First-principles data

At the r2SCAN+rVV10 level, trichloro(cyclopentadienyl)hafnium adsorbed on bare C54-TiSi2(001) (1.57 nm² cell) (remark: includes a rearrangement of the surface; the slab has a lower form) shows a shortest hafnium–silicon distance, from the molecule to the surface of 2.69 Å, a shortest chlorine–titanium distance, from the molecule to the surface of 2.38 Å, a maximum adsorption-induced Hf–Cl bond stretching in the molecule of 18 % and a net Bader charge on the adsorbed molecule of -0.57 e.